Relaxed structures from a DFT study of S on O's site near the interface of amorphous HfO2 on monolayer MoS2

They can include metastable forms and reference structures, such as a clean host or a free molecule. Learned potentials proposed many of the starting structures, and made any amorphous part.

A periodic cell (H8Hf46Mo16O95S33, charge +1, net moment 1 μB), relaxed in HSE06+D3(BJ):
198
Lattice="12.6898 0 0 0 10.9897 0 0 0 19.6023" pbc="T T T"
S 1.132 1.037 1.571
S 4.301 1.034 1.565
S 7.483 1.048 1.575
S 10.654 1.039 1.601
S 2.711 3.779 1.566
S 5.888 3.793 1.552
S 9.082 3.803 1.573
S 12.247 3.796 1.558
S 4.291 6.547 1.571
S 7.481 6.542 1.582
S 1.134 6.552 1.556
S 10.65 6.56 1.569
S 2.723 9.291 1.57
S 5.895 9.276 1.597
S 9.057 9.303 1.632
S 12.234 9.278 1.602
Mo 2.718 0.129 3.112
Mo 5.889 0.128 3.11
Mo 9.054 0.144 3.14
Mo 12.25 0.122 3.122
Mo 1.135 2.873 3.11
Mo 4.308 2.872 3.095
Mo 7.477 2.887 3.094
Mo 10.665 2.898 3.109
Mo 2.717 5.62 3.092
Mo 5.89 5.62 3.093
Mo 9.066 5.632 3.107
Mo 12.245 5.634 3.091
Mo 1.14 8.37 3.111
Mo 4.303 8.371 3.117
Mo 7.465 8.363 3.136
Mo 10.659 8.372 3.129
S 1.137 1.043 4.649
S 4.306 1.047 4.642
S 2.733 3.797 4.63
S 5.89 3.792 4.625
S 9.063 3.805 4.638
S 12.252 3.823 4.627
S 1.145 6.533 4.636
S 4.305 6.525 4.628
S 7.471 6.524 4.644
S 10.656 6.531 4.644
S 12.257 9.282 4.646
S 7.455 1.068 4.652
S 10.659 1.073 4.651
S 2.721 9.284 4.652
S 5.88 9.289 4.666
S 9.057 9.276 4.654
H 9.053 10.165 6.678
H 11.319 7.491 6.931
H 9.029 3.394 7.078
O 2.553 2.041 7.156
O 12.134 2.614 7.322
O 12.195 7.57 7.319
O 12.007 10.723 7.271
O 9.244 10.826 7.35
Hf 10.813 1.225 7.524
O 1.692 4.801 7.543
H 6.36 5.478 7.463
O 6.745 6.358 7.592
O 3.727 6.698 7.601
O 5.422 3.955 7.791
O 4.4 9.87 7.796
O 8.99 2.874 7.895
O 1.988 9.829 7.936
Hf 3.686 4.814 8.228
Hf 3.174 0.558 8.276
O 5.253 1.165 8.266
Hf 1.141 2.892 8.259
O 11.094 5.061 8.271
Hf 0.054 9.325 8.381
Hf 0.184 5.876 8.452
O 7.621 9.084 8.457
Hf 3.34 8.296 8.594
Hf 6.662 2.656 8.662
Hf 6.048 10.305 8.852
O 1.383 7.546 8.978
Hf 7.257 7.175 9.241
O 7.592 0.753 9.276
O 1.165 1.175 9.271
O 10.543 0.787 9.444
O 9.153 6.487 9.357
O 10.774 8.915 9.366
Hf 9.18 10.147 9.393
O 3.069 3.28 9.521
Hf 9.68 4.456 9.511
O 7.569 4.408 9.579
O 5.36 8.18 9.568
O 0.7 4.31 9.826
O 3.764 5.623 10.119
O 3.276 0.198 10.285
O 12.254 6.604 10.324
O 0.563 9.717 10.333
O 11.184 3.229 10.456
O 6.056 2.604 10.556
O 3.109 8.305 10.718
Hf 10.275 7.396 10.825
O 8.523 8.625 10.806
O 5.924 10.64 10.799
O 6.558 6.287 11.05
Hf 1.274 0.547 11.143
O 8.661 2.704 11.09
Hf 1.014 7.904 11.099
O 9.011 0.016 11.343
Hf 10.411 1.649 11.329
O 10.331 5.385 11.286
Hf 4.674 7.036 11.274
Hf 7.215 1.148 11.445
Hf 2.975 4.089 11.361
Hf 6.931 4.247 11.548
Hf 12.265 4.707 11.47
O 1.538 5.616 11.894
Hf 4.173 10.312 11.868
O 1.981 2.321 12.022
O 11.752 8.298 12.008
O 12.146 0.796 12.212
O 4.925 4.334 12.243
O 5.273 8.67 12.424
O 2.213 10.323 12.457
Hf 8.371 9.387 12.734
O 9.42 7.488 12.885
O 4.736 0.744 13.038
O 8.301 4.815 13.034
O 1.547 7.971 13.017
O 7.013 2.564 13.1
O 12.535 3.613 13.085
O 7.285 0.004 13.212
O 3.858 6.615 13.153
O 9.964 1.828 13.388
O 2.76 4.19 13.63
O 10.02 9.9 13.68
O 12.264 6.309 13.87
Hf 11.219 8.107 13.866
Hf 1.36 2.719 13.993
Hf 1.814 6.165 13.973
Hf 11.306 0.453 14.153
O 6.123 6.035 14.201
O 7.255 8.358 14.174
Hf 8.673 3.21 14.282
Hf 5.184 7.864 14.285
Hf 1.747 9.555 14.307
Hf 6.067 1.08 14.447
Hf 4.665 4.641 14.355
Hf 8.165 6.452 14.358
O 12.375 9.689 14.523
O 1.786 0.679 14.553
O 3.73 9.265 14.707
O 4.894 2.689 15.063
O 10.075 6.785 15.238
O 12.527 1.868 15.282
O 10.429 3.711 15.422
O 0.875 4.764 15.401
O 1.408 7.652 15.387
O 7.995 4.702 15.538
O 3.463 5.935 15.469
O 7.715 1.97 15.638
Hf 11.596 5.407 15.622
O 5.902 10.562 15.757
O 10.549 0.643 15.998
O 2.321 2.784 16.046
O 5.365 8.053 16.317
O 9.199 9.272 16.331
O 7.829 7.101 16.39
O 1.896 9.863 16.457
Hf 1.504 0.899 16.556
O 5.338 4.664 16.574
Hf 4.031 9.708 16.746
Hf 7.119 9.134 16.819
Hf 11.276 2.485 16.875
O 11.853 7.104 16.927
Hf 4.311 2.702 17.021
O 3.455 0.751 17.152
Hf 1.309 4.118 17.299
Hf 7.217 5.3 17.311
Hf 9.814 7.567 17.317
Hf 1.086 7.964 17.252
O 11.949 4.384 17.386
Hf 3.855 6.122 17.432
Hf 7.689 1.904 17.646
Hf 9.936 10.655 17.633
O 3.169 8.08 17.717
O 0.464 2.214 17.787
O 1.718 6.08 17.788
O 7.953 10.86 17.896
O 5.76 1.838 17.968
O 3.282 4.149 18.042
O 9.278 5.732 18.029
O 9.827 1.764 18.093
O 5.523 9.738 18.212
S 12.533 10.129 18.208
O 7.702 3.728 18.322
O 5.689 6.288 18.478
O 7.943 8.166 18.502
H 9.667 5.081 18.612
O 10.5 8.976 18.593
H 5.708 10.615 18.567
H 5.953 7.092 18.937
H 8.092 8.69 19.294

A periodic cell (H8Hf46Mo16O95S33, charge +1, net moment 1 μB), relaxed in HSE06+D3(BJ):
198
Lattice="12.6898 0 0 0 10.9897 0 0 0 19.6023" pbc="T T T"
S 7.582 1.304 1.545
S 12.358 4.037 1.549
S 1.255 6.781 1.525
S 10.76 6.773 1.53
S 2.851 9.55 1.53
S 12.36 9.563 1.521
S 1.249 1.306 1.55
S 4.41 1.297 1.551
S 10.763 1.306 1.573
S 2.831 4.031 1.567
S 5.996 4.043 1.552
S 9.188 4.041 1.563
S 4.412 6.794 1.56
S 7.587 6.763 1.568
S 5.997 9.539 1.566
S 9.153 9.562 1.551
Mo 1.257 8.622 3.044
Mo 10.767 8.622 3.037
Mo 2.828 0.381 3.087
Mo 5.998 0.381 3.088
Mo 9.163 0.388 3.094
Mo 12.357 0.38 3.081
Mo 1.248 3.125 3.104
Mo 4.42 3.123 3.096
Mo 7.587 3.132 3.083
Mo 10.772 3.14 3.102
Mo 2.834 5.874 3.084
Mo 6.001 5.871 3.093
Mo 9.176 5.875 3.09
Mo 12.358 5.88 3.069
Mo 4.416 8.624 3.089
Mo 7.58 8.612 3.084
S 1.237 1.281 4.624
S 4.414 1.288 4.629
S 7.574 1.304 4.627
S 10.756 1.295 4.628
S 2.844 4.049 4.632
S 6.007 4.043 4.625
S 9.173 4.05 4.631
S 12.358 4.072 4.623
S 1.253 6.804 4.603
S 4.416 6.792 4.622
S 7.59 6.791 4.627
S 10.766 6.806 4.592
S 2.819 9.53 4.612
S 6.003 9.535 4.632
S 9.184 9.513 4.583
S 12.361 9.517 4.571
H 9.1 10.135 6.699
H 11.339 7.479 6.862
H 9.057 3.388 7.119
O 2.543 2.054 7.179
O 12.085 2.599 7.307
O 12.182 7.561 7.316
O 11.93 10.701 7.255
O 9.204 10.803 7.382
H 6.355 5.426 7.468
Hf 10.757 1.222 7.573
O 1.64 4.801 7.565
O 6.786 6.287 7.585
O 3.684 6.65 7.623
O 5.388 3.912 7.824
O 4.354 9.841 7.807
O 9.002 2.823 7.904
O 1.946 9.823 7.938
O 5.238 1.113 8.246
Hf 3.144 0.553 8.29
Hf 1.084 2.884 8.256
Hf 3.642 4.763 8.252
O 11.048 5.048 8.302
Hf 0.005 9.327 8.364
Hf 0.143 5.867 8.496
O 7.629 9.012 8.498
Hf 3.287 8.269 8.583
Hf 6.639 2.601 8.658
Hf 6.034 10.241 8.826
O 1.322 7.555 9.014
O 7.566 0.685 9.294
O 1.081 1.162 9.252
Hf 7.259 7.098 9.253
O 10.762 8.858 9.413
Hf 9.168 10.08 9.437
O 10.515 0.744 9.488
O 3.004 3.24 9.548
O 9.146 6.442 9.45
O 5.349 8.12 9.534
O 7.574 4.336 9.584
Hf 9.679 4.428 9.57
O 0.593 4.28 9.803
O 3.738 5.568 10.147
O 3.195 0.242 10.301
O 0.477 9.752 10.326
O 12.257 6.566 10.412
O 6.022 2.534 10.537
O 11.147 3.181 10.561
O 3.095 8.331 10.693
O 5.825 10.591 10.754
Hf 10.276 7.366 10.937
O 8.518 8.561 10.884
O 6.522 6.212 11.041
Hf 1.196 0.57 11.136
Hf 0.931 7.981 11.117
O 8.601 2.623 11.151
Hf 4.663 7.021 11.239
Hf 7.155 1.049 11.443
Hf 10.351 1.578 11.39
Hf 3.012 4.021 11.408
O 10.338 5.349 11.353
O 8.97 10.93 11.378
Hf 6.904 4.162 11.545
Hf 12.269 4.678 11.517
Hf 4.09 10.236 11.827
O 1.552 5.427 11.931
O 1.766 2.379 12.034
O 11.723 8.289 12.121
O 12.099 0.775 12.277
O 4.938 4.215 12.265
O 5.231 8.619 12.43
O 2.123 10.313 12.425
Hf 8.368 9.308 12.816
O 4.614 0.653 13.031
O 8.261 4.679 13.035
O 9.421 7.414 12.99
O 1.626 7.922 12.958
O 6.891 2.429 13.096
O 3.858 6.525 13.093
O 7.185 10.873 13.193
O 12.28 3.652 13.32
O 9.855 1.632 13.426
O 2.814 4.062 13.653
O 12.304 6.234 13.672
O 9.995 9.803 13.802
Hf 1.89 6.132 13.93
Hf 1.33 2.675 14.057
Hf 11.229 7.96 14.055
Hf 11.278 0.35 14.21
O 6.1 5.949 14.182
O 7.22 8.258 14.22
Hf 8.522 3.019 14.282
Hf 5.146 7.772 14.287
Hf 1.731 9.522 14.276
Hf 5.95 0.937 14.442
Hf 4.686 4.516 14.382
Hf 8.138 6.304 14.368
O 12.393 9.628 14.461
O 1.745 0.67 14.584
O 3.699 9.199 14.697
Hf 11.584 4.814 15.005
O 4.841 2.56 15.105
O 10.12 6.289 15.154
O 12.488 1.885 15.321
O 0.942 4.675 15.268
O 1.465 7.605 15.311
O 10.23 3.312 15.406
O 3.5 5.898 15.427
O 7.872 4.526 15.525
O 7.624 1.76 15.639
O 5.828 10.424 15.739
O 2.276 2.73 16.078
O 10.816 0.358 16.192
O 5.3 7.922 16.338
O 9.176 9.079 16.343
O 7.856 6.938 16.377
O 1.782 9.825 16.418
O 11.776 7.594 16.472
Hf 1.447 0.869 16.624
O 5.286 4.544 16.565
Hf 3.962 9.633 16.75
Hf 7.073 9.01 16.794
Hf 11.191 2.344 16.951
O 11.836 4.369 17.032
Hf 4.259 2.653 17.057
O 3.383 0.689 17.17
Hf 1.209 4.125 17.227
Hf 9.874 7.344 17.205
Hf 0.993 7.944 17.157
Hf 7.19 5.159 17.323
Hf 3.835 6.099 17.403
Hf 7.649 1.717 17.648
O 1.563 6.071 17.711
O 3.106 8.024 17.699
Hf 9.943 10.37 17.746
O 0.391 2.262 17.834
O 7.943 10.676 17.872
O 5.708 1.739 17.988
O 3.194 4.16 18.006
O 9.763 1.555 18.13
O 9.144 5.697 18.191
O 5.401 9.794 18.187
O 7.721 3.564 18.272
H 5.554 10.727 18.398
O 5.643 6.144 18.47
O 7.427 8.058 18.542
S 0.049 10.179 18.472
O 10.284 8.621 18.612
H 6.069 6.99 18.736
H 9.488 5.028 18.783
H 7.406 8.657 19.29

A periodic cell (H8Hf46Mo16O95S33), relaxed in HSE06+D3(BJ):
198
Lattice="12.6898 0 0 0 10.9897 0 0 0 19.6023" pbc="T T T"
S 5.898 3.834 1.548
S 1.144 6.586 1.546
S 1.141 1.082 1.561
S 4.31 1.078 1.557
S 7.492 1.089 1.563
S 10.665 1.082 1.592
S 2.723 3.819 1.561
S 9.091 3.841 1.568
S 12.254 3.835 1.554
S 4.304 6.586 1.563
S 7.49 6.573 1.576
S 10.661 6.592 1.559
S 2.733 9.333 1.555
S 5.899 9.321 1.582
S 9.064 9.344 1.6
S 12.244 9.325 1.567
Mo 2.726 0.17 3.101
Mo 5.898 0.169 3.1
Mo 9.063 0.18 3.126
Mo 12.26 0.162 3.108
Mo 1.145 2.913 3.105
Mo 4.318 2.913 3.091
Mo 7.487 2.925 3.088
Mo 10.673 2.935 3.106
Mo 2.728 5.662 3.086
Mo 5.9 5.661 3.09
Mo 9.076 5.672 3.103
Mo 12.254 5.674 3.087
Mo 1.147 8.411 3.091
Mo 4.312 8.412 3.105
Mo 7.476 8.405 3.117
Mo 10.669 8.414 3.102
S 1.144 1.08 4.64
S 4.313 1.085 4.634
S 7.467 1.103 4.642
S 10.665 1.105 4.643
S 2.742 3.838 4.627
S 5.901 3.833 4.622
S 9.072 3.844 4.635
S 12.261 3.862 4.623
S 1.155 6.58 4.625
S 4.314 6.57 4.623
S 7.482 6.571 4.635
S 10.666 6.581 4.631
S 2.725 9.323 4.636
S 9.07 9.313 4.633
S 12.264 9.319 4.624
S 5.892 9.328 4.652
H 9.078 10.14 6.697
H 11.319 7.511 6.919
H 9.049 3.423 7.119
O 2.551 2.099 7.182
O 12.098 2.626 7.323
O 12.181 7.595 7.335
O 11.969 10.738 7.254
O 9.231 10.809 7.37
Hf 10.773 1.241 7.543
H 6.376 5.482 7.482
O 1.661 4.843 7.573
O 6.803 6.346 7.595
O 3.702 6.699 7.631
O 5.411 3.965 7.827
O 4.38 9.893 7.802
O 8.997 2.863 7.908
O 1.971 9.874 7.941
O 5.266 1.167 8.242
Hf 3.171 0.604 8.291
Hf 1.1 2.93 8.266
Hf 3.665 4.811 8.264
O 11.075 5.078 8.318
Hf 0.033 9.366 8.377
Hf 0.163 5.908 8.51
O 7.65 9.053 8.498
Hf 3.312 8.324 8.585
Hf 6.671 2.655 8.659
Hf 6.06 10.29 8.825
O 1.343 7.605 9.01
O 7.591 0.732 9.279
O 1.117 1.211 9.26
Hf 7.289 7.138 9.269
O 10.793 8.909 9.421
Hf 9.189 10.12 9.431
O 10.534 0.786 9.46
O 9.182 6.492 9.461
O 5.375 8.173 9.53
O 3.03 3.291 9.556
O 7.585 4.417 9.582
Hf 9.697 4.469 9.591
O 0.628 4.331 9.82
O 3.771 5.617 10.151
O 3.241 0.293 10.297
O 0.518 9.805 10.33
O 12.281 6.615 10.42
O 6.05 2.589 10.534
O 11.187 3.239 10.563
O 3.118 8.382 10.688
O 5.868 10.642 10.753
O 8.544 8.608 10.878
Hf 10.312 7.417 10.954
Hf 1.228 0.634 11.146
O 8.634 2.687 11.089
O 6.545 6.273 11.056
Hf 0.959 8.029 11.124
Hf 4.685 7.084 11.238
Hf 7.188 1.108 11.439
Hf 10.384 1.628 11.36
Hf 3.037 4.08 11.421
O 10.369 5.397 11.366
O 8.993 10.983 11.361
Hf 12.3 4.73 11.542
Hf 6.926 4.219 11.552
Hf 4.134 10.306 11.839
O 1.583 5.502 11.932
O 1.804 2.441 12.049
O 11.763 8.354 12.124
O 12.125 0.84 12.241
O 4.964 4.264 12.274
O 5.273 8.679 12.413
O 2.17 10.39 12.422
Hf 8.399 9.367 12.805
O 4.682 0.748 13.001
O 8.294 4.74 13.026
O 9.461 7.476 12.982
O 1.664 8.001 12.957
O 6.95 2.496 13.079
O 3.889 6.59 13.088
O 7.23 10.94 13.195
O 12.324 3.709 13.345
O 9.881 1.722 13.371
O 2.838 4.14 13.659
O 12.333 6.305 13.658
O 10.04 9.856 13.762
Hf 1.913 6.212 13.936
Hf 1.375 2.737 14.089
Hf 11.269 8.04 14.073
Hf 11.279 0.432 14.202
O 6.133 6.006 14.172
O 7.253 8.316 14.19
Hf 8.577 3.094 14.287
Hf 5.186 7.837 14.276
Hf 1.779 9.612 14.274
Hf 5.999 1.024 14.44
Hf 4.708 4.593 14.396
Hf 8.172 6.372 14.359
O 12.429 9.728 14.487
O 1.818 0.754 14.579
O 3.769 9.288 14.645
Hf 11.61 4.907 15.024
O 4.874 2.635 15.108
O 10.142 6.368 15.143
O 0.968 4.766 15.274
O 1.484 7.702 15.302
O 12.53 1.873 15.357
O 10.289 3.388 15.389
O 3.528 5.996 15.425
O 7.914 4.601 15.523
O 7.646 1.852 15.626
O 5.885 10.517 15.744
O 10.533 0.571 16.039
O 2.311 2.831 16.084
O 5.347 8.011 16.323
O 9.215 9.147 16.314
O 7.878 7.012 16.356
O 11.803 7.648 16.436
O 1.938 9.898 16.369
Hf 1.474 0.923 16.648
O 5.315 4.633 16.559
Hf 4.033 9.729 16.724
Hf 7.129 9.084 16.812
Hf 11.253 2.402 16.962
O 11.854 4.449 17.033
Hf 4.285 2.735 17.066
Hf 1.008 8.119 17.135
O 3.436 0.778 17.198
Hf 1.247 4.239 17.235
Hf 9.9 7.435 17.214
Hf 7.219 5.241 17.317
Hf 3.844 6.213 17.405
Hf 7.699 1.792 17.635
O 1.583 6.211 17.702
O 3.149 8.135 17.699
Hf 10.017 10.479 17.689
O 0.456 2.419 17.853
O 7.992 10.755 17.875
O 5.757 1.835 17.982
O 3.227 4.271 18.013
O 9.812 1.657 18.159
O 9.188 5.755 18.166
O 5.473 9.829 18.193
S 12.631 10.473 18.155
O 7.749 3.644 18.263
H 5.64 10.745 18.45
O 5.669 6.239 18.465
O 7.587 8.093 18.523
O 10.339 8.724 18.593
H 9.563 5.046 18.686
H 6.08 7.069 18.774
H 7.722 8.651 19.29

A periodic cell (H8Hf46Mo16O95S33), relaxed in HSE06+D3(BJ):
198
Lattice="12.6898 0 0 0 10.9897 0 0 0 19.6023" pbc="T T T"
S 4.27 1.046 1.549
S 5.857 3.803 1.541
S 12.208 3.804 1.548
S 1.097 6.559 1.539
S 2.688 9.302 1.55
S 1.096 1.051 1.554
S 7.452 1.059 1.566
S 10.618 1.05 1.592
S 2.675 3.789 1.552
S 9.048 3.813 1.567
S 4.259 6.556 1.555
S 7.448 6.55 1.575
S 10.615 6.567 1.557
S 5.861 9.287 1.581
S 9.015 9.316 1.618
S 12.199 9.296 1.564
Mo 2.683 0.14 3.093
Mo 5.855 0.138 3.097
Mo 12.218 0.132 3.104
Mo 9.02 0.153 3.133
Mo 1.1 2.883 3.097
Mo 4.274 2.882 3.081
Mo 7.443 2.896 3.087
Mo 10.63 2.907 3.103
Mo 2.682 5.631 3.076
Mo 5.855 5.63 3.083
Mo 9.032 5.643 3.101
Mo 12.21 5.644 3.08
Mo 1.103 8.383 3.087
Mo 4.268 8.381 3.099
Mo 7.43 8.374 3.126
Mo 10.626 8.386 3.105
S 1.105 1.051 4.634
S 4.269 1.056 4.626
S 7.42 1.076 4.644
S 10.631 1.079 4.643
S 2.698 3.807 4.617
S 5.853 3.803 4.615
S 9.029 3.815 4.632
S 12.219 3.834 4.619
S 1.111 6.548 4.618
S 4.267 6.538 4.614
S 7.435 6.535 4.635
S 10.624 6.55 4.63
S 2.682 9.295 4.631
S 9.026 9.283 4.641
S 12.223 9.291 4.623
S 5.842 9.299 4.652
H 9.058 10.156 6.678
H 11.324 7.488 6.939
H 9.048 3.393 7.09
O 2.565 2.038 7.169
O 12.149 2.6 7.324
O 12.201 7.562 7.324
O 12.02 10.71 7.27
O 9.259 10.815 7.348
Hf 10.826 1.213 7.529
H 6.374 5.471 7.478
O 1.7 4.795 7.555
O 6.771 6.348 7.599
O 3.739 6.686 7.613
O 5.432 3.946 7.803
O 4.409 9.862 7.797
O 9.007 2.86 7.898
O 1.999 9.823 7.941
Hf 3.695 4.801 8.248
Hf 3.185 0.551 8.29
O 5.265 1.156 8.269
Hf 1.151 2.885 8.275
O 11.098 5.046 8.281
Hf 0.065 9.317 8.392
Hf 0.187 5.865 8.468
O 7.635 9.075 8.456
Hf 3.349 8.288 8.6
Hf 6.678 2.647 8.672
Hf 6.059 10.295 8.856
O 1.389 7.54 8.979
O 7.605 0.742 9.273
O 1.179 1.167 9.283
Hf 7.276 7.166 9.252
O 10.559 0.775 9.445
O 9.167 6.474 9.375
O 10.787 8.906 9.372
Hf 9.191 10.137 9.398
O 3.071 3.273 9.538
Hf 9.694 4.438 9.536
O 7.585 4.396 9.586
O 5.375 8.173 9.563
O 0.695 4.303 9.831
O 3.784 5.607 10.132
O 3.299 0.188 10.291
O 12.265 6.598 10.335
O 0.577 9.713 10.34
O 11.199 3.216 10.476
O 6.069 2.594 10.561
O 3.121 8.293 10.717
Hf 10.289 7.387 10.843
O 8.532 8.617 10.805
O 5.942 10.629 10.799
O 8.679 2.69 11.081
O 6.571 6.276 11.051
Hf 1.021 7.901 11.109
Hf 1.284 0.552 11.164
O 9.024 0.005 11.343
Hf 10.434 1.629 11.344
O 10.349 5.376 11.301
Hf 4.689 7.032 11.276
Hf 2.998 4.078 11.392
Hf 7.23 1.14 11.453
Hf 12.282 4.696 11.498
Hf 6.946 4.235 11.564
O 1.552 5.6 11.899
Hf 4.195 10.309 11.885
O 2 2.316 12.042
O 11.761 8.291 12.023
O 12.161 0.782 12.218
O 4.944 4.312 12.257
O 5.308 8.661 12.413
O 2.233 10.326 12.454
Hf 8.383 9.379 12.74
O 9.427 7.483 12.883
O 4.771 0.764 13.013
O 8.323 4.802 13.037
O 1.567 7.968 13.015
O 7.04 2.558 13.095
O 12.55 3.589 13.1
O 3.874 6.609 13.141
O 7.301 10.988 13.213
O 9.984 1.82 13.385
O 2.776 4.188 13.643
O 10.028 9.891 13.685
O 12.278 6.301 13.858
Hf 11.223 8.096 13.888
Hf 1.379 2.707 14.038
Hf 1.821 6.169 13.982
Hf 11.307 0.449 14.204
O 6.137 6.025 14.187
O 7.27 8.356 14.184
Hf 8.707 3.203 14.296
Hf 5.199 7.857 14.281
Hf 1.762 9.565 14.307
Hf 6.087 1.09 14.448
Hf 4.675 4.64 14.375
Hf 8.179 6.442 14.368
O 12.383 9.682 14.522
O 1.782 0.681 14.567
O 3.766 9.278 14.649
O 4.902 2.68 15.066
O 10.085 6.747 15.217
O 12.536 1.86 15.327
O 10.444 3.691 15.446
O 0.883 4.767 15.394
O 1.408 7.658 15.39
O 8 4.685 15.538
O 3.475 5.962 15.463
O 7.733 1.955 15.622
Hf 11.602 5.399 15.629
O 5.917 10.563 15.736
O 10.493 0.659 15.998
O 2.34 2.803 16.056
O 5.37 8.053 16.314
O 9.236 9.239 16.345
O 7.829 7.076 16.381
O 1.972 9.848 16.393
Hf 1.498 0.877 16.619
O 5.337 4.663 16.553
Hf 4.055 9.721 16.72
Hf 7.147 9.141 16.805
Hf 11.312 2.467 16.927
O 11.853 7.141 16.914
Hf 4.317 2.702 17.027
O 3.467 0.755 17.176
Hf 1.079 8.036 17.248
Hf 1.331 4.151 17.301
Hf 7.216 5.278 17.31
O 11.95 4.409 17.39
Hf 3.859 6.163 17.429
Hf 9.805 7.549 17.37
Hf 7.737 1.863 17.631
O 3.18 8.113 17.724
Hf 10.024 10.589 17.687
O 0.514 2.313 17.828
O 1.724 6.131 17.787
O 5.792 1.82 17.934
O 7.997 10.832 17.896
O 3.304 4.181 18.045
O 9.856 1.746 18.136
O 9.241 5.716 18.082
S 12.634 10.401 18.079
O 5.528 9.798 18.189
O 7.703 3.695 18.307
O 5.691 6.276 18.481
O 7.788 8.123 18.501
H 5.704 10.703 18.479
H 9.61 5.04 18.65
O 10.325 8.884 18.668
H 6.037 7.104 18.843
H 7.972 8.677 19.265
